Calculated properties

As_Al defect in the first atomic plane of the Al-terminated (001) facet of θ-CuAl₂ by r²SCAN+rVV10 on rescaled rev-vdW-DF2 geometries (remark: the same calculation in rev-vdW-DF2 missed its lab check on pure metals) -> As-on-Al defect formation energy E_f (chemical potentials: gas-phase AsH₃ − 3/2 H₂ for As, elemental solid for Al) -0.83 eV, ΔE_seg (this site minus the equivalent site at 4.7 Å depth) -0.87 eV
W (space group Im3̄m), shear plane (112), shear direction [1̄1̄1], remaining stresses zero by PBEsol -> true stress in shear at 1.4% strain 2.26 GPa, true stress in shear at 3.5% strain 5.58 GPa, true stress in shear at 7% strain 10.5 GPa, true stress in shear at 10.5% strain 14.6 GPa, true stress in shear at 14% strain 17.3 GPa, true stress in shear at 17.5% strain 18.3 GPa
amorphous In-Ga oxide (In:Ga = 1:1), In atom (bonded to 5 O; to 6 O without the defect; 2.72 Å from the defect) at an O vacancy (charge 0; the missing O was bonded to 2 In and 1 Ga; nearest metals Ga at 1.5 Å, In at 1.7 Å, In at 2.7 Å, Ga at 3.1 Å and Ga at 3.2 Å) by r2SCAN (remark: not checked against measurements; a learned potential made the glass; with the core hole its sign may differ) -> initial-state contribution to the In 1s binding energy shift from the average over In atoms in the defect-free film 0.29 eV, defect-induced initial-state shift in the In 1s binding energy of the same atom 0.34 eV
clean (111) surface of copper, reaction SiH2I2 → SiH2I* + I* at a full inhibitor layer of aniline (bound by aniline → C6H6N* + ½ H2; 5.4 per nm²), 1.48 nm² periodic slab, gas held at 10 Pa by transition-state theory on r²SCAN+rVV10 (remark: not checked against measurements; from a constrained structure, not a true saddle; with estimated vibrations) -> activation energy for reaction out of the adsorbed state from the Arrhenius equation at 400 °C 3.33 eV, log10 of the forward prefactor in s⁻¹ at 400 °C, with the adsorbed state as the initial state 14.2, log10 of the rate constant from the adsorbed state in s⁻¹ at 400 °C -10.7, base-10 logarithm of the reactive sticking coefficient, 400 °C -26.5
clean (0001) surface of ruthenium, reaction Hf(NEtMe)4 → C12H31HfN4* + H* (by C-H scission; Hf(NEtMe)4 = tetrakis(ethylmethylamido)hafnium) at a full inhibitor layer of butanal (bound by butanal → C4H7O* + ½ H2; 3.8 per nm²), less one molecule per cell,, 1.57 nm² periodic slab, gas held at 10 Pa by transition-state theory on optB88-vdW//r²SCAN+rVV10 (remark: not checked against measurements; assumes that the H is carried off; the inhibitors move aside, over an unknown barrier; with estimated vibrations) -> log₁₀ of the net reaction rate per surface site (s⁻¹) at 150 °C, side reactions ignored 1.3, log₁₀ of the net reaction rate per surface site (s⁻¹) at 250 °C, side reactions ignored -0.3, log₁₀ of the net reaction rate per surface site (s⁻¹) at 350 °C, side reactions ignored -1.3
an O vacancy near the interface of Al2O3 on Si(001), 4.3 Å into the amorphous Al2O3 from interface 1, the upper (001) face of Si against Al2O3, at a site bonded to 3 Al by HSE06 (remark: one site in one model; one charge is only metastable; includes a wider rearrangement of the stack; not converged with the cell's size; a lower structure may be missing; this method missed its lab check; includes rebonding) -> offset ΔQ of the potential energy minima in the configuration coordinate diagram, +2/0 18.0 amu^½ Å
SiCl₃* → SiCl₂* + Cl* on Mo(321) by harmonic transition-state theory on rev-vdW-DF2 (remark: this method missed its lab check on barriers; a reactant or product has no intact minimum; further bonds break past the saddle) -> log10 of the forward rate coefficient in s⁻¹ at 200 °C 12.0, log10 of the forward rate coefficient in s⁻¹ at 300 °C 12.2, log10 of the forward rate coefficient in s⁻¹ at 400 °C 12.2
the reaction Sc(CH3C(CH2)CH3)Cl2* → ScCl2* + CH3C(CH2)CH3* on Al/Sc-terminated Al3Sc(111) by optB88-vdW//rev-vdW-DF2 (remark: the same calculation in rev-vdW-DF2 missed its lab check; only an estimate, as no saddle converged) -> activation energy (E_a) relative to the adsorbed reactant state 0.53 eV
t-phase HfO₂ (space group P42/nmc), epitaxial constraint: polar phase (011), biaxial strain +2%, orientation chosen by lowest energy for this phase by r²SCAN+rVV10 (remark: the tetragonal cell is distorted, and is tetragonal only on average) -> Hf effective coordination number 6.1, mean bond length around Hf 2.115 angstrom, O effective coordination number 3.1, mean bond length around O 2.117 angstrom
amorphous InGaZnO4, Ga atom (bonded to 4 O; 3.74 Å from the defect) at interstitial H (charge -1; as H on metal; nearest metals Zn at 1.7 Å, Zn at 1.7 Å, In at 2.6 Å, Ga at 3.3 Å and Zn at 3.3 Å) by r2SCAN (remark: not checked against measurements; a learned potential made the glass; usually not the lowest form at this charge; without the cell's charged background, about 0.2 eV higher per unit of positive charge; with the core hole its sign may differ) -> initial-state contribution to the Ga 1s binding energy shift from the average over Ga atoms in the defect-free film 0.00 eV, defect-induced initial-state shift in the Ga 1s binding energy of the same atom 0.03 eV
OsAl (space group Pm-3m), 0.2 at.% excess Al by r²SCAN + dilute-defect thermodynamics (remark: this method missed its lab check on diffusion in compounds; uses lower magnetic states in which it wasn't relaxed) -> Q_eff (E_f + E_m) for diffusion via Al vacancies at 300 °C 5.83 eV, Q_eff (E_f + E_m) for diffusion via Os vacancies at 300 °C 3.85 eV, apparent diffusion activation energy at 300 °C, Al antisite–vacancy complex mechanism, formation plus migration 3.74 eV, total effective activation energy Q for diffusion by Os_i at 300 °C, sum of interstitial formation and migration terms 7.06 eV
M-phase (P21/c) ZrO₂ (1̄11) film with 6 layers of metal ions and vacuum on both sides, no surface passivation, Al incorporated on Zr sites of the uppermost cation layer, 2 per 44 Å² cell along with 1 oxygen vacancy by one-shot HSE06 on r²SCAN+rVV10 orbitals and geometries (remark: not checked against measurements; the k-mesh can miss a band edge) -> IP (surface near the dopants) 7.46 eV, energy from the valence band maximum to the vacuum level at the far face 7.34 eV, electron affinity χ on the dopant side 2.63 eV, E_vac − E_CBM at the far surface 2.52 eV, computed band-gap energy (counting any surface states) 4.8 eV
single gas-phase pair of neutral Rh and Os atoms, lowest electronic state found, unrestricted calculation by scalar-relativistic r²SCAN -> net number of unpaired electrons at 0.45 Å 3, net number of unpaired electrons at 0.5 Å 3, net number of unpaired electrons at 0.6 Å 5, net number of unpaired electrons at 0.7 Å 5, net number of unpaired electrons at 0.9 Å 3, net number of unpaired electrons at 1 Å 3
an antiparallel bilayer of MoSe2 on WSe2 midway between AbA BaB and AbA CbC stacking, sites lettered from the bottom, anions in capitals, strained to a common lattice, in an applied vertical field D/ε0, positive upward, atoms held fixed by r²SCAN+rVV10 (remark: not checked against measurements) -> energy relative to AbA BaB stacking at -2 V/nm 23.12 meV per unit cell, energy relative to AbA BaB stacking at -1 V/nm 23.11 meV per unit cell, energy relative to AbA BaB stacking at -0.4 V/nm 23.10 meV per unit cell, energy relative to AbA BaB stacking at 0 V/nm 23.10 meV per unit cell, energy relative to AbA BaB stacking at 0.4 V/nm 23.09 meV per unit cell, energy relative to AbA BaB stacking at 1 V/nm 23.07 meV per unit cell
(011̄2) InF₃ surface, reaction In(Me2amd)3* → In vacancy + In(Me2amd)3(g) (Me2amd = N,N'-dimethylacetamidinate) at a top In atom (originally bonded to 6 F), 1.17 nm² surface cell by HSE06-D3(BJ)//r²SCAN+rVV10 (remark: not checked against measurements; a state may be metastable; crowded by its periodic images) -> ΔE_des of the etch product 3.81 eV
slab of Si(110) whose top-layer atoms are each capped with one H, etch step (*Si)(*SiH)2Si(OH) + H2O(g) + NH3(g) → (*Si)(*SiH)Si(OH)2 + *SiH2 + NH3(g) (H2O breaking the Si-Si chain bond, with NH3 as the proton's relay), 1.25 nm² surface cell by rev-vdW-DF2//r²SCAN+rVV10 (remark: r2SCAN+rVV10 missed its lab check on barriers) -> activation energy from the adsorbed state 2.14 eV, barrier height relative to the separated reactants 1.22 eV, reverse barrier height measured from the adsorbed product state 1.45 eV
oxidative attack by peroxyacetic acid on the Ge–H bond of GeF₃-H in aqueous medium, 3 extra explicit H2O, [etchant] = 1 M, multistep oxidation pathway by ωB97M-V/SMD//B3LYP-D4 (remark: this method missed its lab check; probably too high, as this functional overestimates saddles with a long O-O bond) -> electronic energy of the third transition state relative to the separated reactants (Ge-O forms, H-O forms, Ge-H breaks, O-O breaks and 2 H transfers) 52.9 kJ/mol
EI fragmentation pathway LuF + e⁻ → Lu⁺ + F + 2e⁻ (gas phase) by CCSD(T)//ωB97X-D3(BJ) (remark: not checked against measurements) -> E_th (thermochemical, 0 K) 12.58 eV
Mo_2 on α-cristobalite SiO₂(101) with 4.9 F/nm², adsorption only, no surface reaction by r²SCAN+rVV10 (remark: this method missed its lab check) -> energy of the heaped or upright form less the flat-lying form 0.12 eV
hydroxylated monoclinic ZrO₂ (1̄11) surface with a bridging OH density of 4.5 nm⁻², reaction O-H* + Ru(tmm)(CO)3 → O-Ru(CO)3(tmm·H)* (Ru(tmm)(CO)3 = tricarbonyl(trimethylenemethane)ruthenium) at a full inhibitor layer of (dimethylamino)trimethylsilane (bound by SiMe3(NMe2) + H* → SiC3H9* + C2H7N; 3.0 per nm²), less one molecule per cell,, 1.33 nm² periodic slab, gas held at 10 Pa by transition-state theory on ωB97M-V//r²SCAN+rVV10 (remark: not checked against measurements; the product can fall back, so it assumes a further step that takes 1 s; with estimated vibrations) -> log₁₀ of the net reaction rate per surface site (s⁻¹) at 150 °C, side reactions ignored -12.9, log₁₀ of the net reaction rate per surface site (s⁻¹) at 250 °C, side reactions ignored -13.0, log₁₀ of the net reaction rate per surface site (s⁻¹) at 350 °C, side reactions ignored -13.1
bare Mo(110) versus dried amorphous SiO2, with strained, exposed Si and 1.4 free OH per nm², initial uptake of MoCl5 after the inhibitor aniline (100 Pa; a full layer wherever it stays), under 10 Pa of precursor by transition-state theory on rev-vdW-DF2//r²SCAN+rVV10 (no better than guessing on published processes) (remark: this method missed its lab check on sticking probabilities; first steps on ideal surfaces, not a film's selectivity; one patch of a glass that a learned potential made; the slab has a lower form; this approach missed its lab check on selectivity; uptake on dried SiO2 is rough) -> log10 of the uptake rate on Mo(110) over that on dried SiO2 (400 °C) -3.4
TiSi2 (space group Fddd), F trapped at a vacancy of Si, F next to 2 Ti and 1 Si, including the vacancy's formation, F taken from HF with release of H2, removed Si referred to the pure element by r²SCAN+rVV10 on rescaled r²SCAN geometries (remark: not checked against measurements) -> solution energy without ZPE correction 2.11 eV, solution energy with zero-point vibrational energy (ZPVE) evaluated at the r2SCAN level 2.04 eV
rutile GeO₂, substitutional N on the O site neighboring an O vacancy, charge +2, spin 1/2, about C2v symmetry, nucleus: Ge with 5 O at 1.85 to 1.87 Å and 1 N at 2.11 Å, 2.11 Å from the atom with the most spin by r²SCAN on HSE06 geometries (remark: the isotropic part lacks core polarization) -> isotropic ⁷³Ge hyperfine constant 5.88 MHz, b(⁷³Ge) (hyperfine tensor with A∥ = a + 2b) 0.33 MHz
β-Si₃N₄, N vacancy neighboring a H interstitial defect, charge -3, spin 1/2, on the N site with 3 Si at a mean 1.74 Å, about Cs symmetry, nucleus: Si with 4 N at 1.69 to 1.77 Å, 3.41 Å from the atom with the most spin by HSE06 (remark: the isotropic part lacks core polarization) -> ²⁹Si A-tensor principal component of least magnitude -42.1 MHz, median-magnitude eigenvalue of A(²⁹Si) -42.1 MHz, largest-magnitude principal value of the ²⁹Si hyperfine tensor -48.7 MHz
alpha-Al2O3 (space group R-3c), interstitial Fe, charge 0, spin 1, about S6 symmetry by PBEsol on HSE06 geometries -> total spin population on the Al atoms -0.05 electrons, total spin population on the Fe atoms 1.88 electrons, total spin population on the O atoms 0.17 electrons
atomic O adsorbed on a free sheet of graphene, adsorbate density 0.77 nm^-2 by r²SCAN+rVV10 (remark: not checked against measurements) -> adsorption energy E_ads (negative = exothermic) -1.77 eV, adsorption energy with respect to 1/2 O₂(g) 1.06 eV
Rh2Si (space group Pnma), interstitial C by RPBE (remark: not checked against measurements) -> ΔE_f relative to the most stable C site (Rh-rich limit set by E_f = 0 for a native defect) 1.59 eV, ΔE_f relative to the most stable C site (Si-rich limit set by E_f = 0 for a native defect) 0.18 eV, defect formation energy relative to the lowest-energy C site, with chemical potentials halfway between their extremes 0.29 eV
gas-phase reaction e + SiS → S⁺ + Si + 2e by r²SCAN-D4//ωB97X-D3(BJ) (remark: not checked against measurements) -> E_th (thermochemical, 0 K) 16.62 eV
bixbyite In₂O₃ (space group Ia3̄), substitutional Cr on the In site, at the In site with 6 O neighbors (average distance 2.18 Å), spin moment 2 μB in the +1 charge state and 3 μB in the 0 charge state, with the +1 charge state in a metastable structure by HSE06 (remark: such barriers missed their lab check, and real ones can be far lower) -> classical barrier to electron trapping by the defect in charge state +1, from configuration-coordinate curves 0.12 eV, Marcus barrier height for electron trapping at the defect with charge +1 0.14 eV
bare InP (110) surface, reaction Sb (adatom) + P (top layer) → Sb (top layer) + P (adatom) (incorporation of an adatom), 1.47 nm² supercell by HSE06-D3(BJ)//r²SCAN+rVV10 (remark: its k-points omit Γ, so the gap may be too wide) -> computed gap of the thin slab with its surface states (with Sb as an adatom) 1.28 eV, highest occupied level of the slab (with Sb as an adatom, relative to vacuum) -5.49 eV, lowest unoccupied level of the slab (with Sb as an adatom, relative to vacuum) -4.22 eV
bare TiN(100), reaction SiH2I2 → SiH2I* + I* at a full inhibitor layer of aniline (bound by aniline → C6H6N* + ½ H2; 4.5 per nm²), less one molecule per cell,, 1.78 nm² cell, gas at 10 Pa by transition-state theory on r²SCAN+rVV10 (remark: not checked against measurements; an unconfirmed saddle; the product can fall back, so it assumes a further step that takes 1 s; with estimated vibrations) -> log₁₀ of the net reaction rate per surface site (s⁻¹) at 250 °C, side reactions ignored -6.6, log₁₀ of the net reaction rate per surface site (s⁻¹) at 400 °C, side reactions ignored -8.0, log₁₀ of the net reaction rate per surface site (s⁻¹) at 550 °C, side reactions ignored -8.9
gas-phase reaction AlH2Cl → AlCl + H2 by ωB97M(2)//PBE0-D3(BJ) (remark: the same calculation in ωB97M-V missed its lab check on main-group barriers; the program warned about an electronic state) -> Eyring activation enthalpy at 298 K (single step) 334.7 kJ mol⁻¹